According to r2SCAN, a (001) film of La3Pt2Cu4 (about 8 Å thick ({10-11} on the underlying hexagonal axes), with Ni for the outermost Cu) has a mean density of states in a window of roughly ±0.2 eV centred on E_F of 0.385 states/eV per atom.
According to HSE06+D3(BJ), As substituting for Te (site 2 of 3) in Hf2STe3 [Pm] (1 in 12) has a mean density of states in a window of roughly ±0.4 eV centred on E_F of 0.164 states/eV per atom.